Computed values

cubic InP(110) surface [F-43m, No. 216]; DFT-r2SCAN; ionization energy 5.39 eV; vs expt.: ionisation energy = 5.69 eV ((110) face, photothreshold)
LaBiOSe₂(001) surface [P4/nmm, No. 129]; r²SCAN+rVV10; ionization energy 5.36 eV
KNiF₅(100) surface [P2₁2₁2₁, No. 19], no spin; DFT-r2SCAN; ionization energy 8.22 eV
MgBeS₂(102) surface [I-42d, No. 122]; DFT-r2SCAN; ionization energy 6.67 eV